Simulation summary

transition-state theory on r²SCAN+rVV10 gives the reaction Si(nPr)(OMe)3 → C6H15O3Si* + H* (by C-H scission, on the surface's metal atoms; Si(nPr)(OMe)3 = trimethoxy(propyl)silane) on bare cubic TaN(100), distorted (1.54 nm² cell, gas at 10 Pa) (remark: this method missed its lab check on sticking probabilities; a structure isn't fully relaxed; assumes that the H is carried off; its electronic state is in doubt; the ideal slab's distortion is peculiar to this cell) a log₁₀ of the net reaction rate per surface site (s⁻¹) at 150 °C, side reactions ignored of -1.1, a log₁₀ of the net reaction rate per surface site (s⁻¹) at 250 °C, side reactions ignored of 1.4, a log₁₀ of the net reaction rate per surface site (s⁻¹) at 350 °C, side reactions ignored of 3.0 and a log₁₀ of the net reaction rate per surface site (s⁻¹) at 450 °C, side reactions ignored of 3.9. transition-state theory on optB88-vdW//r²SCAN+rVV10 predicts that the reaction Si2Cl6 → SiCl3* + SiCl3* at a full inhibitor layer of aniline (bound by aniline → C6H6N* + ½ H2; 4.5 per nm²) on clean TiN(100) surface (surface cell area 1.78 nm², p = 10 Pa) (remark: not checked against measurements; a higher saddle may lie on the way; a product has no bond to the surface, and might desorb; its electronic state is in doubt; other bonds change too; the inhibitors move aside, over an unknown barrier; the product can fall back, so it assumes a further step that takes 1 s; with estimated vibrations) has a log₁₀ of the net reaction rate per surface site (s⁻¹) at 250 °C, side reactions ignored of -35.1, a log₁₀ of the net reaction rate per surface site (s⁻¹) at 400 °C, side reactions ignored of -30.4 and a log₁₀ of the net reaction rate per surface site (s⁻¹) at 550 °C, side reactions ignored of -27.3.